Calculated properties

[r²SCAN+rVV10] ZnAlSbTe (Pmn2₁): net magnetization = 0.00 μB per atom
[DFT-r2SCAN] LaAgO₃ (R3̄c) (remark: the magnetic order is undecided): net magnetization = 0.00 μB per atom
[DFT-r2SCAN] vaterite calcium carbonate (C2 model): net magnetization = 0.00 μB per atom
[DFT-PBEsol] Ir₅SiB₂ (I4/mcm): net magnetization = 0.00 μB per atom
[DFT-r2SCAN] Cu₂Si (Fm3̄m): net magnetization = 0.00 μB per atom
[r²SCAN+rVV10] La₃BiS₆ (R3̄): net magnetization = 0.00 μB per atom
[r²SCAN+rVV10] Ge₂Sb₂Te₃ (R3̄m): net magnetization = 0.00 μB per atom
[DFT-r2SCAN] TaVRe₂ (Fm3̄m): net magnetization = 0.00 μB per atom
[r²SCAN+rVV10] Bi7Ga2O11 (Aem2): net magnetization = 0.00 μB per atom
[DFT-r2SCAN] Ti₄CN₂ (Cmmm): net magnetization = 0.00 μB per atom
[DFT-r2SCAN] CoIrSb₆ (C2/m): net magnetization = 0.00 μB per atom
[DFT-r2SCAN] Na₂ZnSnSe₄ (I4̄2m): net magnetization = 0.00 μB per atom